Within r2SCAN meta-GGA, Hf2ZrAlC2 (P63/mmc) is found to have a bulk modulus of 159 GPa.
Within G0W0 with spin-orbit coupling, Sr3Zn2As2S2 (No. 15) is found to have a calculated bandgap energy of 2.82 eV.
Ni15Au6Si (No. 143) was studied in r2SCAN meta-GGA (remark: the magnetic order is undecided), where its net spin moment equals 0.43 Bohr magnetons per atom.
Within r2SCAN+rVV10, KLaCo3Ge3 (No. 129) is found to have a cell volume per atom of 19.0 Å³/atom.
Within r2SCAN meta-GGA, BaHSi2B2O8F (No. 1) is found to have a crystallographic density Dx of 3.78 g cm⁻³, an energy relative to the most stable decomposition products of 135 meV atom⁻¹ and a crystal binding energy relative to isolated atoms of 6.01 eV/atom.
AgTa3V2O13 (C2) was studied in HSE06 hybrid DFT, where its calculated bandgap energy equals 3.64 eV.
Within r2SCAN meta-GGA, La2Ti2Si2O11 (No. 12) is found to have a crystallographic density Dx of 4.71 g cm⁻³, an energy relative to the most stable decomposition products of 59 meV atom⁻¹ and a crystal binding energy relative to isolated atoms of 6.78 eV/atom.
Within r2SCAN meta-GGA, IrGe2 (No. 64) is found to have a modulus of rigidity of 66 GPa and a modulus of elasticity in tension of 174 GPa.
Hf8O15F2 (No. 2) was studied in r2SCAN meta-GGA, where its degree of elongation of the equilibrium particle shape equals 1.03, its flatness of the Wulff construction equals 1.55, its Wulff area ratio A_{hkl}/A_total for the dominant form equals 29 %, its area-weighted mean surface energy from the Wulff construction equals 1.16 J/m^2, its E_form (5 nm NP) equals -3.698 eV/atom and its sphericity Ψ of the equilibrium particle shape equals 0.85.
LiZr3Pt2N (No. 227) was studied in r2SCAN meta-GGA, where its net spin moment equals 0.00 Bohr magnetons per atom.
Within r2SCAN meta-GGA, Ti9Ni7Ge8 (No. 6) is found to have a cell volume per atom of 14.1 Å³/atom.
Within r2SCAN meta-GGA, a neutral V_Mg center in LiMgPt2 (No. 225) is found to have a net magnetic moment of the vacancy supercell relative to the pristine supercell of 0.00 μB.
Within r2SCAN meta-GGA, the (001) surface of AuThN (P4/nmm) is found to have a valence band maximum below the vacuum level of 5.00 eV.
CsBa2TcO6 (No. 14) was studied in HSE06 hybrid DFT, where its calculated smallest direct gap equals 2.45 eV.
δ-Pd2Al3 was studied in r2SCAN meta-GGA, where its modulus of rigidity equals 74 GPa and its modulus of elasticity in tension equals 189 GPa.
Within r2SCAN+U, Cu3Nb7O19 (No. 176) is found to have a crystallographic density Dx of 5.58 g cm⁻³ and an energy relative to the most stable decomposition products of 25 meV atom⁻¹.
KBa3SiS3 (I-43m) was studied in r2SCAN meta-GGA, where its net spin moment equals 0.00 Bohr magnetons per atom.
Ba7Bi2O12 (R32) was studied in HSE06 hybrid DFT, where its calculated bandgap energy equals 3.12 eV.
Within r2SCAN meta-GGA, the (150) facet of SmMnSi2 (No. 63) is found to have an E_surf of 1.18 J/m^2.
CaMgAsI (No. 164) was studied in r2SCAN+rVV10, where its bulk modulus equals 27 GPa.
Within HSEsol, CaCu16Be7SnSi7Te32 (No. 111) is found to have a calculated bandgap energy of 0.78 eV.
Within r2SCAN meta-GGA, TiMnAs (No. 62) is found to have a crystallographic density Dx of 6.74 g cm⁻³, an energy relative to the most stable decomposition products of -54 meV atom⁻¹, a crystal binding energy relative to isolated atoms of 4.35 eV/atom and a DOS at the Fermi level of 0.26 per eV per atom.
Within r2SCAN meta-GGA, CsZr14S12 (No. 65) is found to have a modulus of rigidity of 37 GPa and a modulus of elasticity in tension of 96 GPa.
Within the study of adsorption in HSE06 (starting from r2SCAN's structures), the (010) facet of Sc2S3 (No. 70) is found to have a DFT-HSE06 adsorption energy of atomic sulfur of 0.24 eV.
The (0001) surface of Zr4CuC2 (P63/mmc) was studied in r2SCAN meta-GGA, where its WF equals 4.53 eV.
RbGaH3 (P-62m) was studied in r2SCAN meta-GGA, where its bulk modulus equals 12 GPa.
Within r2SCAN meta-GGA, MgMo3Se4 (No. 1) is found to have a formation energy from the elements of -0.78 eV/atom.
Within HSE06 hybrid DFT, chalcopyrite MgSnP2 is found to have a calculated bandgap energy of 2.13 eV.
Ta2VN3 (P-62m) was studied in r2SCAN meta-GGA, where its largest local moment equals 0.47 μB, its volume magnetization μ0M equals 0.00 T, its magnitude of the spin polarisation P at the Fermi energy equals 0.00 % and its energy by which FM order is favored over the best competing order equals -12.4 meV per magnetic atom.
HfNb3Ge4Sb3Te (No. 99) was studied in r2SCAN meta-GGA, where its net spin moment equals 0.00 Bohr magnetons per atom.
ScPSe (No. 62) was studied in DFT (PBEsol), where its net spin moment equals 0.00 Bohr magnetons per atom.
dolomite CaMg(CO3)2 (No. 148) was studied in r2SCAN meta-GGA, where its formation energy from the elements equals -2.33 eV/atom. In experiments on it, the formation enthalpy is -2324.5 kJ/mol (dolomite, 298 K).